Simulation summary

C2H5LiO2 [Pbca] / r2SCAN+rVV10 / minimum H–O interatomic distance: 1.07 Å / minimum H–C interatomic distance: 1.10 Å / minimum Li–O interatomic distance: 1.88 Å
ZrMn4Ge6 [Fmm2] / DFT (r2SCAN) / minimum Mn–Ge interatomic distance: 2.33 Å / minimum Zr–Ge interatomic distance: 2.91 Å
Tm2In [P63/mmc] / DFT (r2SCAN) / minimum Tm–In interatomic distance: 3.05 Å / dNN(Tm–Tm): 3.31 Å
HfNbS4 [P2/m] / r2SCAN+rVV10 / minimum Nb–S interatomic distance: 2.48 Å / minimum Hf–S interatomic distance: 2.53 Å
RaCo2(AsO4)2 [R-3] / r2SCAN+U / minimum As–O interatomic distance: 1.66 Å / minimum Co–O interatomic distance: 2.08 Å / minimum Ra–O interatomic distance: 2.97 Å
Bi2Po3 [R-3m] / r2SCAN+rVV10 / minimum Bi–Po interatomic distance: 3.15 Å
TaNbCo2 [P21/m] / DFT (r2SCAN) / minimum Ta–Co interatomic distance: 2.55 Å / minimum Nb–Co interatomic distance: 2.56 Å
Rb3Re2NCl10 [I4/mmm] / r2SCAN+rVV10 / minimum Re–N interatomic distance: 1.80 Å / minimum Re–Cl interatomic distance: 2.35 Å / minimum Rb–Cl interatomic distance: 3.30 Å
LaBiMn2O6 [Pmc21] / r2SCAN+U / minimum Mn–O interatomic distance: 1.92 Å / minimum Bi–O interatomic distance: 2.35 Å / minimum La–O interatomic distance: 2.41 Å
BaCeAgSe3 [Cmcm] / r2SCAN+rVV10 / minimum Ag–Se interatomic distance: 2.63 Å / minimum Ce–Se interatomic distance: 2.97 Å / minimum Ba–Se interatomic distance: 3.23 Å
ScCoAl [Amm2] / DFT (r2SCAN) / dNN(Co–Co): 2.41 Å / minimum Co–Al interatomic distance: 2.48 Å / minimum Sc–Al interatomic distance: 2.88 Å / minimum Sc–Co interatomic distance: 2.90 Å
Pb2VCl6 [R-3] / r2SCAN+U+rVV10 / minimum V–Cl interatomic distance: 2.47 Å / minimum Pb–Cl interatomic distance: 2.92 Å
Hf4CoGa [I422] / DFT (r2SCAN) / minimum Co–Ga interatomic distance: 2.63 Å / minimum Hf–Co interatomic distance: 2.78 Å
HfRu2Al10 [Cmcm] / DFT (r2SCAN) / minimum Ru–Al interatomic distance: 2.53 Å / dNN(Al–Al): 2.62 Å / minimum Hf–Al interatomic distance: 3.04 Å
BaAu2GaGe [P4/nmm] / DFT (r2SCAN) / minimum Au–Ga interatomic distance: 2.64 Å / minimum Au–Ge interatomic distance: 2.69 Å / minimum Ba–Ge interatomic distance: 3.44 Å
Ca2FeAl2HSi4BO16 [P-1] / r2SCAN+U / minimum H–O interatomic distance: 0.97 Å / minimum B–O interatomic distance: 1.44 Å / minimum Si–O interatomic distance: 1.59 Å / minimum Al–O interatomic distance: 1.85 Å / minimum Fe–O interatomic distance: 2.00 Å / minimum Ca–O interatomic distance: 2.24 Å